DFT results

We ran PBEsol on CuAu$_2$In (P4/mmm) and found that its θ$_D$ from the mean sound velocity is 178.8 K.